Computed values

formula & space group & system & theory & result \\
\hline
hexagonal ordered InSe0.75S0.25 & P6_3mc, no. 186 & absolute temperature 600 K & r2SCAN+rVV10 & lattice thermal conductivity (κ_l) along [100] 4.8 W/(m·K); lattice thermal conductivity κ_l in the b direction 4.8 W/(m·K); κ_ph ∥ c 0.43 W/(m·K) \\
triclinic CaAsP2 & P-1, no. 2 & absolute temperature 600 K & r²SCAN & κ_lat 2.0 W/(m·K); monoisotopic lattice thermal conductivity 2.0 W/(m·K); κ_lat (grain size 100 nm) 1.6 W/(m·K); lattice thermal diffusivity 1.1 mm²/s; heat capacity at constant volume (C_v) 1.89 MJ/(m³ K); heat-capacity-weighted relative anharmonic linewidth (% of phonon frequency) 3.2 \\
BaCaGa4O8 & Imm2 & at 600 K & r²SCAN & lattice thermal conductivity (κ_l) along [100] 1.6 W/(m·K); lattice thermal conductivity κ_l in the b direction 1.6 W/(m·K); κ_ph ∥ c 1.6 W/(m·K) \\
monoclinic Sr2PtRuO6 & C2/m, no. 12 & absolute temperature 300 K & r²SCAN & lattice thermal conductivity (κ_l) along [100] 4.0 W/(m·K); lattice thermal conductivity κ_l in the b direction 5.5 W/(m·K); κ_ph ∥ c 7.0 W/(m·K) \\